Computed values

At the r²SCAN level, B impurity on the Si site at the interface between C54-phase TiSi2(311) and Si(111) (sheet concentration of 0.43×10¹⁴ atoms/cm²) (remark: another sort of site lies lower; a nearly equal site gives another shift; the contact is strongly strained; the reference site may not be converged; an idealized interface; this method failed its lab check) shows a segregation energy from bulk Si of -0.54 eV and an E_seg (bulk C54-TiSi2 → interface) of -1.62 eV.
At the r²SCAN level, Y impurity at the Ni site of the NiSi2(110)/Si(110) heterointerface (sheet concentration of 0.8×10¹⁴ atoms/cm²) (remark: another sort of site lies lower; an idealized interface; this method failed its lab check) shows a segregation energy E_seg from the NiSi2 interior of -2.67 eV and a ΔΦBn (doped − undoped) of -0.09 eV.
At the HSE06 level, Al/Ge junction, Al(001) on Ge(001), with substitutional C on the Ge site at the interface (sheet concentration of 1.55×10¹⁴ atoms/cm²) (remark: another sort of site lies lower; an idealized interface; the same calculation in r2SCAN failed its lab check) shows a segregation energy from bulk Ge of -1.03 eV and a ΔΦBn (doped − undoped) of 0.17 eV.
At the HSE06 level, hydrogen interstitial at the interface between type-A NiSi2(111) and Si(111) (sheet concentration of 1.95×10¹⁴ atoms/cm²) (remark: another sort of site lies lower; an idealized interface; the same calculation in r2SCAN failed its lab check) shows a segregation energy from bulk Si of -1.48 eV, a segregation energy E_seg from the NiSi2 interior of -1.51 eV, a solute partitioning energy from silicon into NiSi2 of 0.04 eV and a ΔΦBn (doped − undoped) of -0.11 eV.
At the r²SCAN level, C in place of As at the interface of AlAs on GaAs(001) (0.78×10¹⁴ per cm²) shows a segregation energy E_seg from the GaAs interior of -0.53 eV and a segregation energy E_seg from the AlAs interior of -0.15 eV.
According to r²SCAN, H as an interstitial at the interface of CoSi2(111) on Si(111), type A (1.95×10¹⁴ per cm²) (remark: the contact is strongly strained; an idealized interface; this method failed its lab check) has a segregation energy from bulk Si of -0.83 eV, a segregation energy E_seg from the CoSi2 interior of 0.01 eV and a solute partitioning energy from silicon into CoSi2 of -0.84 eV.
At the r²SCAN level, Ga-doped type-B CoSi2/Si(111) interface (Ga on Si site) (sheet concentration of 0.65×10¹⁴ atoms/cm²) (remark: the contact is strongly strained; an idealized interface; this method failed its lab check) shows a segregation energy from bulk Si of -0.78 eV and a segregation energy E_seg from the CoSi2 interior of -0.65 eV.
At the r²SCAN level, interstitial H at the SiO2/4H-SiC(0001) interface (sheet concentration of 1.74×10¹⁴ atoms/cm²) (remark: an idealized interface; this method failed its lab check) shows an E_seg (bulk 4H-SiC → interface) of -0.97 eV.
At the r²SCAN level, Al/Si junction, Al(001) on Si(001), with substitutional B on the Si site at the interface (sheet concentration of 1.69×10¹⁴ atoms/cm²) (remark: the contact is strongly strained; a lone dopant may differ; an idealized interface; this method failed its lab check) shows a segregation energy from bulk Si of -0.54 eV.
At the r²SCAN level, Al-doped Ti5Si3(0001)/Si(111) interface (Al on Si site) (sheet concentration of 0.49×10¹⁴ atoms/cm²) (remark: another sort of site lies lower; the contact is strongly strained; an idealized interface; this method failed its lab check) shows a segregation energy from bulk Si of -1.11 eV and a segregation energy E_seg from the Ti5Si3 interior of -1.23 eV.
According to r²SCAN, Fe_Ga or Fe_In at the In0.25Ga0.75N/GaN(0001) interface (sheet concentration of 2.85×10¹⁴ atoms/cm²) (remark: a nearly equal site gives another shift) has a segregation energy E_seg from the GaN interior of -0.07 eV, a segregation energy E_seg from the In0.25Ga0.75N interior of 0.02 eV, a site-energy difference ΔE (In0.25Ga0.75N interior − GaN interior) of -0.09 eV and a change in the band discontinuities ΔEv and ΔEc (In0.25Ga0.75N minus GaN) of -0.02 eV.
According to r²SCAN, Ga-doped ScSi(010)/Si(001) interface (Ga on Si site) (sheet concentration of 0.42×10¹⁴ atoms/cm²) (remark: the reference site may not be converged; an idealized interface; this method failed its lab check) has a segregation energy from bulk Si of -0.70 eV and a segregation energy E_seg from the ScSi interior of -0.75 eV.
According to r²SCAN, Ge in place of Si at the interface of NiSi(010) on Si(001) (1.69×10¹⁴ per cm²) (remark: an idealized interface; this method failed its lab check) has a segregation energy from bulk Si of -0.02 eV, a segregation energy E_seg from the NiSi interior of -0.46 eV, a solute partitioning energy from silicon into NiSi of 0.44 eV and a ΔΦBn (doped − undoped) of -0.01 eV.
According to HSE06, Cl_i at the Ge/Si(110) heterointerface (sheet concentration of 1.59×10¹⁴ atoms/cm²) (remark: another sort of site lies lower) has a segregation energy from bulk Si of -0.11 eV, a segregation energy from bulk Ge of -0.01 eV and a partitioning energy (bulk Ge minus bulk Si) of -0.10 eV.
At the r²SCAN level, Sb substituting for Si at the NiSi(001)/Si(001) interface (sheet concentration of 1.12×10¹⁴ atoms/cm²) (remark: the contact is strongly strained; the reference site may not be converged; a lone dopant may differ; an idealized interface; this method failed its lab check) shows a segregation energy from bulk Si of -1.23 eV, a segregation energy E_seg from the NiSi interior of -1.65 eV and a solute partitioning energy from silicon into NiSi of 0.43 eV.
At the r²SCAN level, Be in place of Ga at the interface of InAs on GaSb(001) (1.33×10¹⁴ per cm²) shows a segregation energy E_seg from the GaSb interior of -0.04 eV.
At the r²SCAN level, Zr in place of Mo at the interface of Mo(110) on 4H-SiC(0001) (1.22×10¹⁴ per cm²) (remark: the contact is strongly strained; an idealized interface; this method failed its lab check on Si and Ge) shows a segregation energy from bulk Mo of -1.08 eV.
According to r²SCAN, Sn_Ga at the Pd(001)/GaAs(001) interface (sheet concentration of 0.78×10¹⁴ atoms/cm²) (remark: the reference site may not be converged; an idealized interface; this method failed its lab check on Si and Ge) has a segregation energy E_seg from the GaAs interior of -1.06 eV.
At the r²SCAN level, Na as an interstitial at the interface of SiO2 on Si(110), abrupt model (1.59×10¹⁴ per cm²) (remark: a lone dopant may differ; an idealized interface; this method failed its lab check) shows a segregation energy from bulk Si of -2.55 eV.
According to r²SCAN, W impurity at the Ti site of the Ti5Si3(0001)/Si(111) heterointerface (sheet concentration of 0.49×10¹⁴ atoms/cm²) (remark: the contact is strongly strained; an idealized interface; this method failed its lab check) has a segregation energy E_seg from the Ti5Si3 interior of 0.12 eV.
According to r²SCAN, Sn in place of Si at the interface of NiSi(010) on Si(001) (1.69×10¹⁴ per cm²) (remark: an idealized interface; this method failed its lab check) has a segregation energy from bulk Si of -0.43 eV, a segregation energy E_seg from the NiSi interior of -0.86 eV, a solute partitioning energy from silicon into NiSi of 0.43 eV and a ΔΦBn (doped − undoped) of -0.05 eV.
At the r²SCAN level, Se in place of Si at the interface of GaP on Si(001) (0.84×10¹⁴ per cm²) shows a segregation energy from bulk Si of -0.20 eV.
At the r²SCAN level, F interstitial defect at the TiSi2 (C54)(111) / Si(001) interface (sheet concentration of 1.12×10¹⁴ atoms/cm²) (remark: another sort of site lies lower; an idealized interface; this method failed its lab check) shows a segregation energy from bulk Si of -1.99 eV, an E_seg (bulk C54-TiSi2 → interface) of -3.25 eV, a dopant transfer energy from bulk Si to bulk C54-TiSi2 of 1.25 eV and a ΔΦBn (doped − undoped) of 0.03 eV.
At the HSE06 level, SiO2 on Si0.5Ge0.5(001) with Cl incorporated interstitially at the interface (sheet concentration of 1.62×10¹⁴ atoms/cm²) (remark: a nearly equal site gives another shift; an idealized interface; this method failed its lab check) shows a segregation energy E_seg from the Si0.5Ge0.5 interior of -2.21 eV and a dopant-induced potential step at the SiO2/Si0.5Ge0.5 interface (positive when SiO2 bands rise relative to Si0.5Ge0.5) of 0.18 eV.
At the r²SCAN level, interfacial N-site As in the Al0.25Ga0.75N/GaN(0001) heterostructure (sheet concentration of 2.85×10¹⁴ atoms/cm²) shows a segregation energy E_seg from the GaN interior of -0.02 eV, a segregation energy E_seg from the Al0.25Ga0.75N interior of -0.37 eV, a site-energy difference ΔE (Al0.25Ga0.75N interior − GaN interior) of 0.35 eV and a change in the band discontinuities ΔEv and ΔEc (Al0.25Ga0.75N minus GaN) of -0.20 eV.
According to r²SCAN, P in place of Si at the interface of NiSi(212) on Si(001) (1.69×10¹⁴ per cm²) (remark: a nearly equal site gives another shift; the contact is strongly strained; the reference site may not be converged; an idealized interface; this method failed its lab check) has a segregation energy from bulk Si of -0.76 eV, a segregation energy E_seg from the NiSi interior of -0.61 eV and a solute partitioning energy from silicon into NiSi of -0.15 eV.
According to HSE06, Pb in place of Ge or Si at the interface of Ge on Si(111) (1.95×10¹⁴ per cm²) has a segregation energy from bulk Si of -0.09 eV, a segregation energy from bulk Ge of -0.12 eV, a partitioning energy (bulk Ge minus bulk Si) of 0.04 eV and a band offset shift (Ge − Si) of -0.03 eV.
According to r²SCAN, Sn substituting for Si at the β-Si3N4/Si(111) interface (sheet concentration of 0.49×10¹⁴ atoms/cm²) (remark: a nearly equal site gives another shift; an idealized interface; this method failed its lab check) has a segregation energy from bulk Si of -0.42 eV, a ΔE_seg (bulk β-Si3N4 → interface) of -3.85 eV and an electron potential energy step due to the dopant, Si3N4 side minus Si side of -0.01 eV.
At the HSE06 level, substitutional Sn on Ge or Si sites at the Ge/Si(110) interface (sheet concentration of 1.59×10¹⁴ atoms/cm²) shows a segregation energy from bulk Si of 0.00 eV, a segregation energy from bulk Ge of -0.03 eV, a partitioning energy (bulk Ge minus bulk Si) of 0.03 eV and a band offset shift (Ge − Si) of -0.01 eV.
At the HSE06 level, In in place of Ge at the interface of TiGe2(010) on Ge(001) (1.24×10¹⁴ per cm²) (remark: the contact is strongly strained; an idealized interface; the same calculation in r2SCAN failed its lab check) shows a segregation energy from bulk Ge of -0.96 eV, a segregation energy E_seg from the TiGe2 interior of -0.53 eV and a solute partitioning energy from germanium into TiGe2 of -0.43 eV.
At the r²SCAN level, substitutional In on Ge or Si sites at the Ge/Si0.25Ge0.75(001) interface (sheet concentration of 0.79×10¹⁴ atoms/cm²) (remark: the alloy is an ordered stand-in) shows a segregation energy E_seg from the Si0.25Ge0.75 interior of -0.10 eV and a segregation energy from bulk Ge of 0.03 eV.
According to r²SCAN, Ti impurity at the Ni site of the NiGe(101)/Ge(111) heterointerface (sheet concentration of 1.79×10¹⁴ atoms/cm²) (remark: an idealized interface; this method failed its lab check) has a segregation energy E_seg from the NiGe interior of -0.70 eV.